First-principles data

Q: What does DFT (PBEsol) give for Ta2VN3 (P-6)?
A: The density is 12.00 g/cm³, the mean distance to the nearest neighbour is 2.045 Å, the lattice constant a is 5.079 Å, the lattice constant c is 2.817 Å and the mean distance from the V site to its 6 nearest neighbours is 2.073 Å.

Q: What does GFN1-xTB (tight binding) give for GeSi5N8 (I-4) (-3% biaxial strain parallel to (001)) (remark: doubtful)?
A: The hole mass (harmonic mean over directions) is 2.367 m_e.

Task: estimate the SevenNet-l3i5 (machine-learned potential) result for VNiSi (F-43m).
Answer: shear modulus (Hill average) 50.53 GPa, Young's modulus (Hill average) 142.5 GPa, elastic constant C11 318.3 GPa, elastic constant C12 239.0 GPa and elastic constant C44 59.43 GPa

Task: estimate the MACE-MPA-0 (machine-learned potential) result for LiGaSe2 (Ibam).
Answer: bulk modulus 17 GPa

Task: estimate the PBE0@PBE result for PbCdTe2O6 (Pm).
Answer: calculated band gap 3.29 eV

Task: estimate the DFT (PBEsol) result for Ga4Al2P3As3 (P3m1) (+1% uniaxial strain along [11-20], other dimensions held).
Answer: hole mass (harmonic mean over directions) 0.220 m_e, energy relative to the unstrained cell 0.853 meV/atom and uniaxial stress, positive in tension 1.395 GPa

Q: What does DFT (PBE) give for ZrO2 (P42/nmc) (ε = +1% along [001], all other strain components zero) (remark: doubtful)?
A: The hole mass (harmonic mean over directions) is 1.311 m_e.

Q: What does DFT (r2SCAN) give for TaNbMo2C2 (P3m1)?
A: The calculated band gap is 0.00 eV.

Task: estimate the DFT-LDA result for La2ScAlO6 (R-3) (+1.6% biaxial strain in the (0001) plane).
Answer: hole mass (harmonic mean over directions) 0.988 m_e

Task: estimate the DFT (PBE) result for AlBiFe2O6 (R3) (at 3 GPa).
Answer: volume 11.1 Å³/atom

Task: estimate the MACE-MPA-0 (machine-learned potential) result for Co2PtCu4 (R3m) (remark: without LO-TO splitting).
Answer: top optical phonon 235 cm-1

Q: What does DFT (PBE) give for Ni4GeSi3 (Pm) ((001) in-plane biaxial strain of +1.6%, no out-of-plane cell relaxation)?
A: The density of states within about 0.2 eV of the Fermi level is 0.300 states/eV per atom, the energy relative to the unstrained cell is 7.149 meV/atom and the mean in-plane stress, positive in tension is 5.506 GPa.